First-principles data

We ran DFT (r2SCAN) on NaNbO3 (space group Pna21, #33) (remark: no self-trapped carrier was found) and found that its electron self-trapping energy is 0.00 eV.

When a (101)-oriented CdIn2SiN4 surface (space group I-42m, #121) is calculated with DFT (r2SCAN), the surface energy is 1.93 J/m2.

We ran DFT (r2SCAN) on CaCd7O8 (space group P-6m2, #187) and found that its heat of formation is -1.45 eV per atom.

We ran DFT (PBEsol) on SrNb8O14 (space group Pbam) and found that its calculated smallest valence-to-conduction band separation at the same k-point is 0.34 eV.

We ran DFT (r2SCAN) on Ti2Co12P7 (space group P-6, #174) and found that its minimum site-exchange energy of two unlike atoms is 1.31 eV.

When a (01-18)-oriented ordered Hg0.5Cd0.5Se0.5S0.5 surface (space group R3m, #160) is calculated with band alignment in G0W0 (on r²SCAN's bands), the G₀W₀ ionisation potential (IP) is 6.24 eV and the E_vac − E_CBM (G_0W_0) is 5.62 eV.

We ran r²SCAN+rVV10 on TlLa(CO3)2 (space group C2/c, #15) and found that its net magnetic moment μ is 0.00 μ_B/atom.

We ran DFT (r2SCAN) on LuYO3 (space group P63/mmc) and found that its self-trapped electron level depth is 1.80 eV, its electron self-trapping energy is 0.92 eV and its depth of the self-trapped electron level on Lu is 1.80 eV.

When LiMgRhGa (space group F-43m, #216) is calculated with DFT (r2SCAN), the heat of formation is -0.53 eV per atom.

When Hf2Zr3Ti (space group P-6m2, #187) is calculated with DFT (r2SCAN), the atomic volume is 22.1 Å³ per atom.

We ran DFT (r2SCAN) on Ti2CO (space group I41/amd) and found that its modulus of rigidity (G) is 169 GPa and its Young modulus is 409 GPa.

We ran r²SCAN+rVV10 on C4N6 (space group Cmce) and found that its calculated energy gap is 1.61 eV.

When Co at the Al position in ordered Ga0.75Al0.25N (space group Pm, #6) is calculated with r²SCAN, against HSE06's band edges, the donor ionisation energy (EC − ED) is 2.90 eV, the acceptor level position above Ev is 1.95 eV and the energy separation between the deepest defect level and the nearest band edge is 1.76 eV.

We ran DFT (r2SCAN) on the (01-2) surface of Fe3Al3Ge2 (space group P-1) and found that its surface energy is 1.22 J/m2.

We ran r²SCAN+rVV10 on Li2Mn3I8 (space group R-3m) and found that its crystallographic density Dx is 4.65 g/cm³, its E_compound − E_competing phases is 42 meV atom⁻¹ and its cohesive energy per atom is 2.88 eV per atom.

When a (111)-oriented Ti6PtSb surface (space group Pm-3, #200) is calculated with DFT (PBEsol), the surface energy is 2.08 J/m2.

We ran DFT (r2SCAN) on HfZr7O16 (space group P1) and found that its bulk modulus B is 208 GPa.

We ran hybrid DFT (HSE06) on InSbTe3 (space group R-3m, #166) and found that its calculated smallest valence-to-conduction band separation at the same k-point is 0.64 eV and its calculated electronic band gap Eg with SOC included is 0.17 eV.

When Ga4GeSb2Te (space group I-4, #82) is calculated with DFT (r2SCAN), the heat of formation is -0.23 eV per atom.

When ZnMnGeO4 (space group Pnma, #62) is calculated with r²SCAN+U, the modulus of rigidity (G) is 48 GPa and the Young modulus is 127 GPa.

When CdAlSbS (space group R3m, #160) is calculated with the study of doping limits (r²SCAN+rVV10, against HSE06's band edges), the p-type pinning energy relative to the VBM is 0.19 eV.

When Cu3Mo2O9 (space group Pnma, #62) is calculated with hybrid DFT (HSE06), the calculated smallest valence-to-conduction band separation at the same k-point is 3.47 eV and the calculated electronic band gap Eg with SOC included is 3.44 eV.

We ran DFT (r2SCAN) on Eu2MgGa3 (space group Cm, #8) and found that its atomic volume is 23.4 Å³ per atom.

When Ba24CuSn7O40 (space group I-4, #82) is calculated with DFT (r2SCAN), the atomic volume is 18.8 Å³ per atom.

When a (10-10)-oriented K4P2O7 surface (space group P63/mmc, #194) is calculated with DFT (r2SCAN) (remark: the crystal distorts in a learned potential), the CBM depth below vacuum (semi-local functional) is -0.05 eV and the ionisation energy I at the semilocal level is 4.31 eV.

When MgPbP2 (space group I-42d, #122) is calculated with a fit to the RPA's screening (on r²SCAN's bands), the range-separation parameter is 1.14 Å⁻¹.

When a (10-10)-oriented ordered ZrSb0.5P0.5 surface (space group P63/mmc, #194) is calculated with RPBE, the energy of adsorption of OH (GGA-RPBE) is -1.037 eV.

When IrCu3 (space group Pm-3m) is calculated with DFT (r2SCAN), the crystallographic density Dx is 13.00 g/cm³, the E_compound − E_competing phases is 108 meV atom⁻¹, the cohesive energy per atom is 4.59 eV per atom and the DOS at the Fermi level is 0.65 per eV per atom.

When Mg5Nb4O15 (space group P-3c1, #165) is calculated with hybrid DFT (HSE06), the calculated energy gap is 3.82 eV.

When Mg2HfO4 (space group P4122, #91) (ion: Cu, by: interstitial, directions: 1) is calculated with HSE06 (on a learned potential's structures, which DFT didn't relax again where its forces were small, with any size correction from that potential's own relaxations, and in HSE06's lattice) (remark: here with no correction for the supercell's size), the lowest barrier to long-range interstitial Cu migration with the HSE06 hybrid functional is 0.508 eV.

We ran hybrid DFT (HSE06) on PdN6O14 (space group P21/c, #14) and found that its calculated smallest valence-to-conduction band separation at the same k-point is 2.10 eV.

When an isolated V solute atom in ordered TiGe0.5Si1.5 (space group Pmmn, #59) is calculated with DFT (r2SCAN), the enthalpy of dissolution per V atom is -0.59 eV, the enthalpy of solution of V at saturation is 0.71 eV and the V-induced volume change per dopant atom is -3.8 Å³.